Calculated properties

* the product complex of the gas-phase ligand exchange MoOF4 + AlI3 → MoOF3I + AlFI2, singlet: ωB97X-D3(BJ) (ωB97X-V for some structures) entropy at 298 K and 1 bar relative to the separated reactants -172.2 J/(mol K)
* clean Cu(111), reaction Hf(NMe2)4 → C8H23HfN4* + H* (by C-H scission; Hf(NMe2)4 = tetrakis(dimethylamido)hafnium) at a full inhibitor layer of acetic acid (bound by AcOH → C2H3O2* + ½ H2; 6.7 per nm²), in-plane cell area 1.48 nm²: optB88-vdW//r2SCAN+rVV10 (remark: not checked against measurements; the inhibitors move aside, over an unknown barrier) transition-state energy (relative to the separated reactants) 0.52 eV, activation barrier (from the adsorbed state) 1.27 eV, reaction energy (from the separated reactants to the adsorbed products) -0.50 eV
* AlAs (F-43m), intrinsic stacking fault on (111), with 2×10²⁰ free holes per cm³: HSE06 on r2SCAN geometries (remark: not checked against measurements) fault energy 21.6 mJ/m²
* amorphous gallium zinc oxide with an atomic Ga:Zn ratio of 1:1, Zn atom (neighbours O at 1.93, 1.97, 1.97 and 2.18 Å; nearest metal Ga at 2.92 Å; 3.25 Å from the defect) at an O vacancy (charge +1; the missing O was bonded to 2 Ga and 1 Zn; nearest metals Zn at 1.9 Å, Ga at 2.1 Å, Ga at 2.3 Å, Ga at 3.2 Å and Zn at 3.2 Å): HSE06 on r2SCAN geometries (remark: a learned potential made the glass; it may ionize in a larger cell; this form is never the stable one in HSE06) net s spin on the atom (in its PAW sphere) 0.008 electrons, net p spin on the atom (in its PAW sphere) 0.005 electrons, net d spin on the atom (in its PAW sphere) 0.003 electrons
* gas-phase ligand exchange between MoO2I2 and Si2H6 to form MoH(O)2I and SiH3SiH2I: transition-state theory with Eckart tunneling on ωB97M-V//ωB97X-D3(BJ) (remark: not checked against measurements) log10 of the reaction probability per collision (100 °C, high-pressure limit) -20.8, log10 of the reaction probability per collision (200 °C, high-pressure limit) -17.6, log10 of the reaction probability per collision (300 °C, high-pressure limit) -15.4, log10 of the reaction probability per collision (400 °C, high-pressure limit) -13.9
* O_i defect in amorphous In-Ga-Zn oxide, cation ratio In:Ga:Zn = 5:1:3, charge -2, as an oxide ion, with O bonded to Ga at 1.91 Å, Zn at 1.99 Å, Zn at 2.08 Å, In at 2.30 Å: r2SCAN meta-GGA (remark: a learned potential made the glass) highest harmonic wavenumber of the defect's atoms, with the host held 548 cm-1, Bader charge of that O -1.28 e
* gas-phase reaction SiBr3I → SiBr2I + Br: a collision-limit estimate on r2SCAN-D4//PBE0-D3(BJ) with Lindemann falloff (remark: not checked against measurements) log10 of an upper bound on the rate constant in s⁻¹ (300 °C, in 100 Pa of N2) -15.1
* W(110) surface reaction step WOF4(s) + AlH2(s) → WOF3(s) + AlH2F(s), with (s) denoting an adsorbed surface species: optB88-vdW//rev-vdW-DF2 (remark: the same calculation in rev-vdW-DF2 missed its lab check) activation barrier from the separately adsorbed reactants 0.28 eV
* lone titanium atom on a free-standing one-layer 1H-MoSe2 membrane with one missing Se atom in the top face: rev-vdW-DF2 on r2SCAN+rVV10 geometries (remark: the same calculation in r2SCAN+rVV10 missed its lab check) binding energy (at its deepest site, against the free atom, positive if bound) 5.58 eV, energy relative to the free atom (at the transition state for passing through) -2.05 eV, energy relative to an adatom on the pristine sheet (at its deepest site) -3.41 eV, energy relative to an adatom on the pristine sheet (at the transition state for passing through) 0.12 eV
* clean Mo(110), tricarbonyl(cycloheptatriene)molybdenum adsorbed on a full inhibitor layer of pyridine (bound by pyridine → C5H4N* + ½ H2; 4.6 per nm²), in-plane cell area 1.54 nm²: optB88-vdW//r2SCAN+rVV10 (remark: not checked against measurements) molecular adsorption energy (negative if bound) -0.73 eV
* OH-covered Si-terminated tetragonal WSi2(112), slab cell with a surface area of 1.24 nm²: optB88-vdW//rev-vdW-DF2 (remark: not checked against measurements; the surface itself rearranges; at best metastable in rev-vdW-DF2; lies above a mixture of thinner and denser layers in rev-vdW-DF2) mean formation energy per adsorbate (12.9 per nm², against H2O(g) and H2(g)) -1.10 eV
* Zr–N hydrolysis step in wet etching of surface-oxidized zirconium nitride by aqueous acid (H3O⁺ on the Zr(OH)3-NHZr(OH)3 cluster), 3 extra explicit H2O, [etchant] = 1 M, hydrolysis pathway: r2SCAN-D4/SMD//B3LYP-D4 (remark: this method missed its lab check; the change with temperature is unreliable; rough, as its top isn't a saddle; the metal has fewer neighbors than in many solids, so may react far more easily than its film; the metal may hold too few waters; ωB97M-V's barriers on metals are below measured ones; forms with a further bridge, which can be much lower, were left out) log10 of the Eyring rate per bond in s⁻¹ (80 °C, 1 mol/L of etchant) 5.7, log10 of the Eyring rate per bond in s⁻¹ (160 °C, 1 mol/L of etchant) 7.1